DFT results

We ran DFT (r2SCAN) on Sr₅Ti₄CrO₁₅ (#65) and found that its maximum spin magnetic moment on a single atom is 2.080 Bohr magnetons.
When BiMnS₃ (#12) is calculated with optB88-vdW, the calculated minimum direct band gap is 0.677 eV.
We ran DFT-PBEsol on a sheet of In2SeS (remark: without LO-TO splitting) and found that its highest-frequency Γ mode without LO–TO splitting is 276 cm⁻¹.
When HgZn3S3Se (P3m1) (+3% uniaxial strain along [1-100]) is calculated with RPBE, the electron effective mass is 0.13 m_0.
We ran DFT (r2SCAN) on CoGa₂ (#123) (on the lattice of AgGa2) and found that its magnetic moment per atom is 0.37 μ_B/atom.
We ran DFT-PBE on Mg₂PBr (#160) and found that its cell volume per atom is 28.4 Å³ per atom.
We ran HSE06@PBE on α-MgSO₄ and found that its calculated minimum direct band gap is 7.987 eV.
We ran DFT-PBE on gray tin (Sn) and found that its bulk modulus K is 36 GPa. Experimentally, Sn (Fd-3m) has a bulk modulus of 42.6 GPa (α (diamond cubic)).
When InGa2P3 (P3m1) (+1% biaxial strain in the (0001) plane) is calculated with DFT-PBEsol, the a is 3.984 Å, the unit cell dimension c is 9.661 Å, the D_calc is 4.341 g cm⁻³, the mean nearest-neighbor separation is 2.386 Å, the min. Ga–1NN distance is 2.346 Å and the d_max from Ga to its first coordination shell is 2.414 Å.
We ran BLYP on In₃GaScN₅ (#160) and found that its electron effective mass is 0.10 m_0.
When Pb₂SSe (#129) is calculated with revTPSS, the hole effective mass (harmonic mean over directions) is 0.127 m_0.
We ran mBJ on Li₂NbPO₆ (#146) and found that its calculated energy gap is 4.38 eV.